DFT results

crystal	symmetry	case	functional	remark	result
Hf0.5Zr0.5O2 with the monoclinic P21/c structure, Cr acceptors on 6.25% of the cation sublattice, O-site vacancies (1.56%) providing charge compensation	-	stress-free, one quasi-random Hf15Zr15Cr2O63 cell	r2SCAN	not checked against measurements	mean electronic dielectric constant 4.72
hydrogenated a-SiCN containing 21 atom % H (Si46N32C26H28 supercell)	-	one Ne atom, at one cell's bottleneck, in a ring of 6 Si, 3 C and 3 N atoms, centred 0.69 Å from the nearest atom of the undisturbed glass, closest contact Ne to H 2.15 Å, at the transition state	r2SCAN+rVV10	the glass is a bond-switching model; bonds of the glass change	net Bader charge of the neon atom -0.07 e; maximum displacement magnitude among the glass matrix atoms 1.70 Å; deformation energy of the glass 0.83 eV; residual deformation energy of the host after guest removal 0.35 eV
few-layer WSe2 (N = 3) with an AbA-BcB-CaC stacking pattern	-	sites lettered from the bottom, anions in capitals	r2SCAN+rVV10	-	lattice constant set equal to that of the freestanding monolayer 3.303 Å; potential step ΔV (upper minus lower vacuum) -95.1 mV; 2D sheet polarization normal to the plane (positive toward the top) -0.842 pC/m
α-cristobalite SiO2(101) with 2.4 OSiMe3 and 2.4 OH per nm²	-	O atom (in C5H10O2; bonded to C, and to Si of the surface) of reacted tBuCOOH (turned into C6H13O2 (with CH3 from the slab, on Si)), coverage 0.61 per nm²	PBEsol ΔSCF on r2SCAN+rVV10 geometries	not checked against measurements; one of several forms of this termination; other products may be lower	core-level O 1s binding-energy shift (relative to O bonded to C in gaseous tBuCOOH) -0.87 eV
the gas-phase dissociative ionization e⁻ + NbF5(OH2) → NbF4(OH2)⁺ + F + 2 e⁻	-	-	r2SCAN-D4//ωB97X-D3(BJ)	not checked against measurements	thermochemical threshold at 0 K 12.69 eV
a-Al2O3 (F coverage: 7.2 nm⁻²)	-	reaction MoOCl4 → MoOCl3* + Cl*, 1.11 nm² cell	optB88-vdW//r2SCAN+rVV10	not checked against measurements; one patch of a glass that a learned potential made; the slab has a lower form	ΔEr for forming the adsorbed products from the non-interacting reactants -1.03 eV
Cu2As	P4/nmm, No. 129	r2SCAN structure	PBEsol + Boltzmann transport with a constant mean free path	the same calculation in r2SCAN missed its lab check	single-band carrier concentration at 295 K from the absolute value of the mean RH 8.17 ×10²² cm⁻³; carrier Hall mobility normalised to a mean free path of 1 nm at 295 K 0.747 cm²/Vs
amorphous InGaZnO4 with 6.9 OH per nm²	-	reaction OH* + N2H4 → NHNH2* + H2O (surface group's replacement), 1.16 nm² cell	r2SCAN+rVV10	one patch of a glass that a learned potential made	new Ga-N bond length in the product 1.88 Å